Simulation summary

crystal & space group & system & theory & remark & result \\
\hline
monoclinic C$_{14}$H$_{8}$O$_{2}$ & P2$_{1}$/c & - & rev-vdW-DF2 & doubtful & hole eff. mass (directional harmonic avg.) 7.637 mₑ \\
tetragonal HfLu$_{2}$N$_{2}$S$_{2}$ & I4/mmm & - & rMS-RPBEl & - & hole eff. mass (directional harmonic avg.) 0.338 mₑ \\
triclinic C$_{10}$HgMn$_{2}$O$_{10}$ & P$\bar{1}$ & - & optPBE-vdW & - & hole eff. mass (directional harmonic avg.) 4.889 mₑ \\
C12H12Br12 & P-1 & - & rVV10 & doubtful & hole eff. mass (directional harmonic avg.) 4.030 mₑ \\
monoclinic W$_{2}$S$_{3}$Se & Cm & (100) in-plane biaxial strain of -1.2% & GFN1-xTB (tight binding) & doubtful: it relaxed to a cell whose proportions differ from the given one's by over 8% & hole eff. mass (directional harmonic avg.) 0.693 mₑ; strain energy per atom 3.678 meV per atom; mean in-plane stress σ$_{∥}$ (positive = tensile) -2.893 GPa \\
hexagonal MoMgN$_{2}$ & P6$_{3}$mc & - & r2SCAN & - & hole eff. mass (directional harmonic avg.) 0.700 mₑ; median energy of optical transitions 4.296 eV \\
CdH2 & Pbcn & - & r2SCAN & - & hole eff. mass (directional harmonic avg.) 0.447 mₑ; G$_{Hill}$ 18.89 GPa; Hill-averaged Young's modulus 50.99 GPa; polycrystalline Poisson's ratio ν (Hill average) 0.350; longitudinal sound velocity v$_{l}$ (polycrystalline) 3.863 km/s; speed of sound (shear waves, polycrystal) 1.857 km/s \\
orthorhombic Zr$_{2}$N$_{2}$Te & Immm & - & SOGGA11 & - & hole eff. mass (directional harmonic avg.) 0.636 mₑ; G$_{Hill}$ 40.79 GPa; Hill-averaged Young's modulus 109.2 GPa; median energy of optical transitions 4.020 eV; polycrystalline Poisson's ratio ν (Hill average) 0.339 \\
trigonal InAlSi$_{2}$Te$_{6}$ & P312 & - & LMBJ & doubtful & hole eff. mass (directional harmonic avg.) 0.674 mₑ \\
Cd3Hg2SeTe4 & R3m & - & r2SCAN & doubtful: the gap is so narrow that the bands may be inverted & hole eff. mass (directional harmonic avg.) 0.064 mₑ \\
Ag5FBr4 & I4/mmm & - & GFN1-xTB (tight binding) & doubtful & hole eff. mass (directional harmonic avg.) 1.633 mₑ \\
CaCdPH & P63mc & - & r2SCAN & - & hole eff. mass (directional harmonic avg.) 0.643 mₑ \\